Simulation summary

HSE06 predicts that Lu2Ir3Ga intermetallic (R-3m, rhombohedral) has a DOS within ~0.2 eV of E_F of 0.406 states/eV per atom.
r2SCAN predicts that Hf3ZnAl2 intermetallic (P4/mmm, tetragonal) has a DOS within ~0.2 eV of E_F of 0.754 states/eV per atom, an isotropically averaged Drude plasma energy of 4.866 eV, an ab-plane unscreened plasma frequency of 5.357 eV, a Drude plasma energy ħω_p along the c axis of 3.692 eV, an orientationally averaged ρλ figure of merit of 10.07 10⁻¹⁶ Ω m² and an in-plane ρ_0 × λ (⊥ c) of 8.361 10⁻¹⁶ Ω m².
vdW-DF2 gives MnP-type nickel germanide (+0.8% biaxial strain in the (010) plane) a DOS within ~0.2 eV of E_F of 0.335 states/eV per atom.
AM05 gives ruthenium aluminide (RuAl) (Pmmn, orthorhombic) a DOS within ~0.2 eV of E_F of 1.035 states/eV per atom and an average v_F of 3.226 10⁵ m/s.
LDA (VWN) gives TaRhPt intermetallic (Imm2, orthorhombic) a DOS within ~0.2 eV of E_F of 0.665 states/eV per atom and an average v_F of 4.543 10⁵ m/s.
TASK predicts that BaAuSn intermetallic (P6_3/mmc, hexagonal) (-0.75% biaxial strain in the (11-20) plane) has a DOS within ~0.2 eV of E_F of 0.933 states/eV per atom.
r2SCAN gives the lanthanum gold germanide LaAuGe (P-6m2, hexagonal) a DOS within ~0.2 eV of E_F of 0.558 states/eV per atom and an average v_F of 3.136 10⁵ m/s.
r2SCAN predicts that Mg3Sc2Au2Zn (P-4m2) has a DOS within ~0.2 eV of E_F of 0.462 states/eV per atom.